{"formula": "non-crystalline InGaZnO4 formed by cooling at 3 kelvin per picosecond", "case": "O atom (bonded to 2 Ga and 1 Zn; 2.18 Å from the defect) at interstitial H (charge +1; as a hydroxyl; nearest metals Zn at 2.4 Å, In at 2.7 Å, Zn at 2.9 Å, Ga at 3.0 Å and Zn at 3.0 Å)", "xc": "HSE06 on r²SCAN geometries", "remark": "such values missed their lab check; a learned potential made the glass; includes a lasting rearrangement of the glass", "¹⁷O quadrupolar coupling constant C_Q [MHz]": -4.80}
{"formula": "amorphous indium gallium zinc oxide with an atomic ratio of In:Ga:Zn = 3:1:2", "case": "O atom (bonded to 1 In, 1 Ga and 1 Zn at 1.81 to 2.09 Å), defect-free, melt-quenched sample 6", "xc": "LAK on r²SCAN geometries", "remark": "such values missed their lab check; a learned potential made the glass", "¹⁷O quadrupolar coupling constant C_Q [MHz]": 4.42}
{"formula": "amorphous indium gallium zinc oxide with an atomic ratio of In:Ga:Zn = 10:1:1", "case": "O atom (bonded to 3 In and 1 Zn; 3.30 Å from the defect) at an O vacancy (charge 0; the missing O was bonded to 3 In; nearest metals In at 1.5 Å, In at 1.9 Å, In at 2.6 Å, In at 3.0 Å and In at 3.5 Å)", "xc": "DFT-r2SCAN", "remark": "such values missed their lab check; a learned potential made the glass", "¹⁷O quadrupolar coupling constant C_Q [MHz]": -2.68, "electric field gradient asymmetry parameter": 0.40}
{"formula": "amorphous In-Ga mixed oxide with a molar In-to-Ga ratio of 1:2", "case": "O atom (bonded to 2 In and 1 Ga at 1.82 to 2.15 Å) (the lower in coupling of 2 such), defect-free, melt-quenched sample 2", "xc": "DFT-r2SCAN", "remark": "such values missed their lab check; a learned potential made the glass", "¹⁷O quadrupolar coupling constant C_Q [MHz]": 4.06, "electric field gradient asymmetry parameter": 0.71}
{"formula": "amorphous In-Zn mixed oxide with a molar In-to-Zn ratio of 1:3", "case": "O atom (bonded to 1 In and 4 Zn; 2.82 Å from the defect) at an O vacancy holding one H (charge -1; as H on metal; the missing O was bonded to 2 In and 2 Zn; nearest metals Zn at 1.8 Å, In at 2.0 Å, In at 2.3 Å, Zn at 2.4 Å and Zn at 3.3 Å)", "xc": "HSE06 on r²SCAN geometries", "remark": "such values missed their lab check; a learned potential made the glass; it may ionize in a larger cell; metals trap two of the electrons, and in HSE06 such forms are almost never as stable as charge +1", "¹⁷O quadrupolar coupling constant C_Q [MHz]": 1.80}
{"formula": "amorphous In2O3 (a-In2O3)", "case": "O atom (bonded to 4 In; 3.70 Å from the defect) at an O vacancy (charge 0; the missing O was bonded to 3 In; nearest metals In at 1.8 Å, In at 1.8 Å, In at 2.5 Å, In at 3.4 Å and In at 3.7 Å)", "xc": "DFT-r2SCAN", "remark": "such values missed their lab check; a learned potential made the glass; the sign means little, as η is near 1", "¹⁷O quadrupolar coupling constant C_Q [MHz]": 2.00, "electric field gradient asymmetry parameter": 0.91}
{"formula": "amorphous indium gallium zinc oxide with an atomic ratio of In:Ga:Zn = 4:2:3", "case": "O atom (bonded to 2 In, 1 Ga and 1 Zn at 1.89 to 2.32 Å), defect-free, melt-quenched sample 3", "xc": "DFT-r2SCAN", "remark": "such values missed their lab check; a learned potential made the glass; the sign means little, as η is near 1", "¹⁷O quadrupolar coupling constant C_Q [MHz]": -2.23, "electric field gradient asymmetry parameter": 0.91}
{"formula": "amorphous indium gallium zinc oxide with an atomic ratio of In:Ga:Zn = 1:2:1", "case": "O atom (bonded to 1 In and 2 Ga; 3.53 Å from the defect) at an O vacancy (charge 0; the missing O was bonded to 1 Ga and 3 Zn; nearest metals Zn at 1.5 Å, Zn at 1.6 Å, Zn at 1.6 Å, Ga at 2.7 Å and In at 3.5 Å)", "xc": "DFT-r2SCAN", "remark": "such values missed their lab check; a learned potential made the glass", "¹⁷O quadrupolar coupling constant C_Q [MHz]": 6.12, "electric field gradient asymmetry parameter": 0.35}
{"formula": "amorphous In-Zn mixed oxide with a molar In-to-Zn ratio of 1:1", "case": "O atom (bonded to 3 In and 1 Zn; 3.96 Å from the defect) at an O vacancy (charge +2; the missing O was bonded to 3 In and 2 Zn; nearest metals In at 2.0 Å, In at 2.4 Å, Zn at 2.5 Å, Zn at 2.7 Å and In at 2.7 Å)", "xc": "DFT-r2SCAN", "remark": "such values missed their lab check; a learned potential made the glass", "¹⁷O quadrupolar coupling constant C_Q [MHz]": 3.52, "electric field gradient asymmetry parameter": 0.66}
{"formula": "amorphous indium gallium zinc oxide with an atomic ratio of In:Ga:Zn = 5:1:3", "case": "O atom (bonded to 1 In and 3 Zn at 1.90 to 2.11 Å), defect-free, melt-quenched sample 3", "xc": "r²SCAN with semicore states", "remark": "such values missed their lab check; a learned potential made the glass; the sign means little, as η is near 1", "¹⁷O quadrupolar coupling constant C_Q [MHz]": -1.88}
{"formula": "amorphous indium gallium zinc oxide with an atomic ratio of In:Ga:Zn = 2:2:1", "case": "O atom (bonded to 2 In and 2 Ga at 1.95 to 2.42 Å), defect-free, melt-quenched sample 5", "xc": "r²SCAN with semicore states", "remark": "such values missed their lab check; a learned potential made the glass", "¹⁷O quadrupolar coupling constant C_Q [MHz]": -2.05}
{"formula": "amorphous In-Ga-Zn oxide (In:Ga:Zn = 1:3:2)", "case": "O atom (bonded to 1 Ga and 2 Zn; 3.20 Å from the defect) at an O vacancy (charge 0; the missing O was bonded to 3 In and 1 Ga; nearest metals Ga at 1.7 Å, In at 2.2 Å, In at 2.5 Å, In at 2.6 Å and Zn at 3.1 Å)", "xc": "DFT-r2SCAN", "remark": "such values missed their lab check; a learned potential made the glass", "¹⁷O quadrupolar coupling constant C_Q [MHz]": 3.29, "electric field gradient asymmetry parameter": 0.46}
{"formula": "amorphous indium gallium zinc oxide with an atomic ratio of In:Ga:Zn = 4:1:1", "case": "O atom (bonded to 3 In and 1 Ga; 3.22 Å from the defect) at interstitial H (charge -1; as a hydroxyl; nearest metals In at 2.3 Å, Zn at 2.4 Å, In at 2.6 Å, In at 2.7 Å and In at 3.4 Å)", "xc": "DFT-r2SCAN", "remark": "such values missed their lab check; a learned potential made the glass; it may ionize in a larger cell; metals trap two of the electrons, and in HSE06 such forms are almost never as stable as charge +1; includes a lasting rearrangement of the glass", "¹⁷O quadrupolar coupling constant C_Q [MHz]": 3.25, "electric field gradient asymmetry parameter": 0.57}